First-principles data

the reaction Ni(Me-amd)2* + H* → Ni(Me-amd)* + HMe-amd* on Ni(111) (HMe-amd: N,N'-dimethylacetamidine, Me-amd: N,N'-dimethylacetamidinate) was studied in rev-vdW-DF2 (remark: the saddle is only one stage's, and another may be higher; DFT didn't follow the whole path), where its length of the breaking Ni-N bond in the transition state equals 1.96 Å, its forming N-H bond distance at the TS equals 1.43 Å, its modulus of the imaginary harmonic frequency of the transition structure on a rigid slab equals 1150 1/cm, its net Bader charge on the adsorbate in the activated complex equals -0.40 e and its zero-point energy correction to the forward activation energy equals -0.09 eV.